First-principles data

| Compound | Space group | Method | Result |
|---|---|---|---|
| LaY2Sn | Cmcm | r²SCAN | electrons per atom (filled shells, La 5d) 2.0; band centre from the Fermi level (filled shells, La 5d) -1.41 eV; electrons per atom (filled shells, La 4f) 0.1; band centre from the Fermi level (filled shells, La 4f) -1.17 eV; electrons per atom (filled shells, Y 4d) 2.0; band centre from the Fermi level (filled shells, Y 4d) -1.16 eV |
| La8NTe3S3 | R-3m | r²SCAN+rVV10 | electrons per atom (filled shells, Te 5s) 1.6; band centre from the Fermi level (filled shells, Te 5s) -11.96 eV; electrons per atom (filled shells, Te 5p) 4.4; band centre from the Fermi level (filled shells, Te 5p) -3.65 eV; electrons per atom (filled shells, S 3p) 4.4; band centre from the Fermi level (filled shells, S 3p) -4.69 eV |
| La2Pt3Al5 | Cmc2_1 | r²SCAN | electrons per atom (filled shells, Al 3p) 2.1; band centre from the Fermi level (filled shells, Al 3p) -3.25 eV |
| ScZr5In3 | P6_3/mcm | r²SCAN | electrons per atom (filled shells, In 5p) 2.5; band centre from the Fermi level (filled shells, In 5p) -2.05 eV |
| samarium oxybromide | P4/nmm | r²SCAN+rVV10 | electrons per atom (filled shells, Sm 5d) 1.3; band centre from the valence band top (filled shells, Sm 5d) -2.31 eV; electrons per atom (filled shells, O 2p) 4.8; band centre from the valence band top (filled shells, O 2p) -1.75 eV; electrons per atom (filled shells, Br 4p) 5.4; band centre from the valence band top (filled shells, Br 4p) -1.50 eV |
| B2 NdHg | - | r²SCAN | electrons per atom (filled shells, Nd 5d) 2.5; band centre from the Fermi level (filled shells, Nd 5d) -1.66 eV; electrons per atom (filled shells, Hg 5d) 9.9; band centre from the Fermi level (filled shells, Hg 5d) -7.64 eV |
| Pt2IrTe6 | P-31m | r²SCAN+rVV10 | electrons per atom (filled shells, Te 5p) 4.1; band centre from the Fermi level (filled shells, Te 5p) -3.68 eV |
| La6Co3Cu | P2_1/m | r²SCAN | electrons per atom (filled shells, La 5d) 2.3; band centre from the Fermi level (filled shells, La 5d) -1.64 eV; electrons per atom (filled shells, La 4f) 0.2; band centre from the Fermi level (filled shells, La 4f) -1.36 eV; electrons per atom (filled shells, Co 3d) 8.0; band centre from the Fermi level (filled shells, Co 3d) -1.53 eV |
| Sr2MnIr4Ge3 | P-4m2 | r²SCAN | electrons per atom (filled shells, Mn 3d) 5.5; band centre from the Fermi level (filled shells, Mn 3d) -3.01 eV; electrons per atom (filled shells, Ir 5d) 8.3; band centre from the Fermi level (filled shells, Ir 5d) -2.87 eV; electrons per atom (filled shells, Ge 4s) 1.5; band centre from the Fermi level (filled shells, Ge 4s) -9.47 eV |
| Mg2SnN | P6_3/mmc | r²SCAN | electrons per atom (filled shells, Sn 5s) 1.7; band centre from the Fermi level (filled shells, Sn 5s) -6.73 eV; electrons per atom (filled shells, Sn 5p) 2.9; band centre from the Fermi level (filled shells, Sn 5p) -2.64 eV; electrons per atom (filled shells, N 2p) 5.1; band centre from the Fermi level (filled shells, N 2p) -2.43 eV |
| KVOCl4 | C2 | r²SCAN+rVV10 | electrons per atom (filled shells, Cl 3p) 5.4; band centre from the valence band top (filled shells, Cl 3p) -1.58 eV |
| NbNi14Cu | P4/mmm | r²SCAN | electrons per atom (filled shells, Nb 4d) 4.5; band centre from the Fermi level (filled shells, Nb 4d) -3.59 eV; electrons per atom (filled shells, Ni 3d) 8.8; band centre from the Fermi level (filled shells, Ni 3d) -2.19 eV; electrons per atom (filled shells, Cu 3d) 9.7; band centre from the Fermi level (filled shells, Cu 3d) -2.82 eV |